With harmonic transition-state theory on rev-vdW-DF2, we obtain for the reaction TaI5* → TaI4* + I* on Al-terminated Al3Ta(110) precovered with 5.7 I per nm² (1.4 nm² cell) (remark: this method missed its lab check on clean surfaces' barriers; the layer rearranges into a higher form than its reference, and a lower one may exist; no saddle was found on the path; may be too fast, as any rise to the separated fragments isn't counted) a 200 °C forward rate constant, log10(k/s⁻¹) of 7.5, a 300 °C forward rate constant, log10(k/s⁻¹) of 8.6 and a 400 °C forward rate constant, log10(k/s⁻¹) of 9.5.

With r2SCAN+rVV10, we obtain for the band of the Sn-O stretch of O bonded to Mo and two Sn (3 modes per cell) at the reacting site after the step MoO2Cl2 → MoO2Cl* + Cl* on bare rutile SnO2(110) (1.3 nm² cell) (remark: such values missed their lab check in r2SCAN+rVV10; the product may have lower forms; less sure, as it couples to atoms that were held) a harmonic vibrational frequency (intensity-weighted average) of 485 cm^-1.

Calculations on the aqueous-phase reaction of OH⁻ with SiF3-SiH2F (Si cluster model) that breaks the Si-Si bond (extra explicit waters: 3, etchant: 1 M, mechanism: associative) with PBE0-D3(BJ)/SMD//B3LYP-D4 (remark: this method missed its lab check) yield a largest free energy barrier at 25 °C measured from the reactants or any preceding minimum of 79.0 kJ mol⁻¹ and a lg(k/s⁻¹) per bond from Eyring theory at 25 °C and c(etchant) = 1 mol/L of -1.1.

With harmonic transition-state theory on rev-vdW-DF2, we obtain for the decomposition of surface-bound CH2ICH to surface-bound CH2CH and iodine adatom on W(110) (remark: this method missed its lab check on barriers; the saddle is mainly another motion than the bond's breaking) a 200 °C forward rate constant, log10(k/s⁻¹) of 12.1, a 300 °C forward rate constant, log10(k/s⁻¹) of 12.1, a 400 °C forward rate constant, log10(k/s⁻¹) of 12.1 and a log10 of the reverse rate constant in s⁻¹ at 300 °C, per site at unit coverages of -9.5.

Calculations on Li on Ga's site next to a vacancy of O in beta-Ga2O3 in C2/m (on the Ga site with 4 O neighbours at a mean 1.84 Å and the O site with 3 Ga neighbours at a mean 1.91 Å, net spin 1 μB at charge +1 and 0 μB at charge 0) with HISS (remark: such values missed their lab check) yield a full width at half maximum of the emission band at 0 K for electron capture at charge +1 of 0.62 eV.

Calculations on the reaction H2O(g) → OH* + H* (dissociative adsorption) at two neighbouring top atoms (bare C and bare C) on 4H-SiC(000-1) with all other sites capped by H (surface cell area 0.98 nm²) with HSE06-D3(BJ)//r2SCAN+rVV10 (remark: r2SCAN+rVV10 missed its lab check on barriers; a lower path may exist; a spin crossing wasn't calculated) yield an activation barrier relative to the adsorbed state of 0.83 eV, an apparent activation energy (TS relative to the separated reactants) of 0.52 eV and an activation energy of the reverse reaction of 3.36 eV.

Calculations on a-In-Ga-O (In:Ga = 1:1) containing an O_i defect (mean value over the sites) with r2SCAN + transition-state theory (remark: a learned potential made the glass; not checked against measurements; it may sooner change its charge at some sites; a lower hop is often missed) yield a log10 of the lowest-barrier hop rate per second, charge -2, spare oxide ion moving on, at 100 °C of 2.0, a log10 of the lowest-barrier hop rate per second, charge -2, spare oxide ion moving on, at 250 °C of 5.2 and a log10 of the lowest-barrier hop rate per second, charge -2, spare oxide ion moving on, at 400 °C of 7.0.

Calculations on N on O's site in monoclinic ZrO2 in P21/c (on the O site with 3 Zr neighbours at a mean 2.09 Å, net spin 0 μB at charge +3 and 1 μB at charge +2, in a metastable form at charge +2) with DD-r2SCAN (remark: one charge is never the lowest (negative U); the spin is unsure; a lower electronic state was found; the carrier changes its orbital on the way; one vibration describes it poorly; the host also self-traps holes; such barriers missed their lab check, and real ones can be far lower) yield a ΔEb for hole capture, q = +2 (classical, from potential energy curves along the configuration coordinate) of 0.01 eV and a hole capture barrier from Marcus theory (initial charge state +2) of 0.10 eV.

Calculations on oxygen interstitial close to the amorphous Al2O3/amorphous In3GaZn2O8 interface (site 7.3 Å deep on the a-In3GaZn2O8 side of interface 2, coordination 1 In + 1 O + 1 Zn for q = +2, 2 In + 2 Zn for q = -2) with DFT-HSE06 (remark: one site in one model) yield a net magnetic moment (spin only) in charge state 0 of 0.00 μB, a nearest-neighbour distance of the O atom (O–O), q = 0 of 1.448 Å and an IAO charge of the O atom, charge state 0 of -0.55 e.

Calculations on the reaction O-H* + SiMe(OMe)3 + H2O → O-SiMe(OMe)2* + MeOH + H2O (first ligand exchange) on (101)-oriented alpha-cristobalite SiO2 with a silanol number of 4.9 OH/nm2 (all single silanols) (1.63 nm² surface cell) with r2SCAN+rVV10 (remark: this method missed its lab check on barriers) yield an energy barrier relative to the adsorbed reactants of 1.25 eV, a ΔE‡ relative to separated reactants of -0.61 eV, a reverse barrier from the adsorbed products of 1.20 eV and an overall kinetic barrier (largest E_later − E_earlier over all pairs of states, counting desorption) of 1.31 eV.

With HISS, we obtain for V_W near the a-Al2O3/1L-WSe2 interface (3.2 Å into the monolayer WSe2 from interface 2, at a site bonded to 6 Se, Fermi level at the VBM of monolayer WSe2, against bcc W) (remark: one site in one model; includes a wider rearrangement of the stack; the carrier is trapped on other atoms nearby; not converged with the cell's size; a hybrid's energy for a metal is a doubtful reference; not checked against measurements) a formation energy (q = -4) of 10.63 eV.

Calculations on a missing aluminum atom paired with oxygen in an interstitial position in Al3Nb in #139 (Al vacancy at Wyckoff 2b, D0_22 structure) with RPBE + defect scattering theory (remark: not checked against measurements; only the initial slope, as a whole at.% may add far less) yield a direction-averaged residual resistivity per atomic percent in the dilute limit of 478 μΩ cm per at.%.